First-principles data

compound, system, method, remark, result
the reaction EtCpH* → (EtCp)* + H* on Al-terminated RuAl(100), EtCpH: 1-ethylcyclopentadiene, rev-vdW-DF2, -, carbon-hydrogen distance in the activated complex (bond being broken) 1.69 Å; magnitude of the imaginary frequency at the transition state in the rigid-slab approximation 628 cm^-1; net adsorbate charge at the transition state from Bader analysis -1.56 e; ZPE correction to the forward barrier -0.12 eV
bare TiN(100), "reaction iPrOH → C3H7O* + H* (by C-H scission, on the surface's metal atoms; iPrOH = isopropanol), 1.16 nm² cell", r²SCAN+rVV10, this method missed its lab check on barriers; its electronic state is in doubt, energy barrier with respect to the adsorbed state 1.80 eV
BPSG with an atomic ratio B:P:Si = 3:2:14 (modeled as Si28B6P4O75), "reaction P-O + H2 → P-H + H-O of one molecule with one P-O bond, for cleavage of an individual 1.58 Å P–O bond chosen for a low-lying transition state, target P bearing 4 O, departing O shared by 1 P and 1 Si, bridging angle 122°", PBE0-D3(BJ) on r²SCAN+rVV10 geometries, the same calculation in r2SCAN+rVV10 missed its lab check on reaction energies; the glass is a bond-switching model; includes a settling of the glass itself, "energy change on reaction, starting from the free gas and the gas-free glass (negative when favoured) -0.11 eV"
amorphous In-Ga-Zn oxide (In:Ga:Zn = 3:1:2), "In atom (bonded to 5 O; 2.41 Å from the defect) at an O vacancy (charge +2; the missing O was bonded to 4 In; nearest metals In at 2.0 Å, In at 2.3 Å, In at 2.4 Å, In at 2.4 Å and Ga at 3.3 Å)", DFT (r2SCAN), "such values missed their lab check, which had only other elements; a learned potential made the glass; includes a lasting rearrangement of the glass", ¹¹⁵In NMR quadrupolar coupling parameter C_Q 213 MHz; quadrupolar asymmetry parameter ηQ 0.84
"dimerized Si(100) (2×1) with a monolayer of F, one on each dimer atom", "surface Si atom (bonded to F and 2 Si, and to O of the adsorbate; 1.4 Å below the adsorbate-free surface's top heavy atom) beside reacted acetic acid (inserted into a surface Si-Si bond), 0.85 nm⁻² coverage", PBEsol ΔSCF on r²SCAN+rVV10 geometries, other products may be lower, "Si 2p3/2 binding energy (referenced to the vacuum level of the adsorbate-free surface, calibrated to one measured line) 107.28 eV; XPS chemical shift of Si 2p3/2 from the substrate component 1.65 eV"
3-atom Pt nanocluster on adsorbate-free beta-Mo2N(001), "lowest-energy isomer identified, without surface reaction", RPBE, the same calculation in r2SCAN+rVV10 missed its lab check; rests on an intact structure that is metastable against reacting with the surface; the flat form isn't level, "energy gain per atom on clustering of isolated adatoms (positive if clustering is favourable) -0.29 eV; E_detach (one atom to an isolated adatom) 0.68 eV; formation energy per atom relative to the bulk metal -0.01 eV; average binding energy per atom of the supported cluster, free-atom reference (positive = bound) 4.84 eV"
TiO2 (structure type α-PbO2) with Si-for-Ti substitution at a level of 2 Si per 8 f.u., "one quasi-random cell, stress-free, space group Pc", HSE06 on r²SCAN+rVV10 geometries, not checked against measurements; the α-PbO2-type cell's phonons weren't tested, computed energy band gap 4.00 eV
an isolated pair of neutral F and Sc atoms, "lowest electronic state found, relative to the separate atoms", scalar-relativistic r²SCAN, not checked against measurements, interaction energy at a separation of 0.125 Å 9523.3 eV; interaction energy at a separation of 0.15 Å 6975.4 eV; interaction energy at a separation of 0.2 Å 4044.1 eV; interaction energy at a separation of 0.25 Å 2522.8 eV; interaction energy at a separation of 0.3 Å 1677.5 eV; interaction energy at a separation of 0.35 Å 1179.4 eV